DFT results

1. F-43m phase of ZnTe with N-for-Te substitution at 6.25% of the Te positions (doping level 1.1×10²¹ cm⁻³), regular array of uncharged dopant atoms, r2SCAN+rVV10-optimized cell of the undoped host, spin-orbit effects omitted: HSE06 on r2SCAN geometries (remark: not checked against measurements) EV − EF 0.206 eV, conduction band minimum relative to the Fermi level 1.929 eV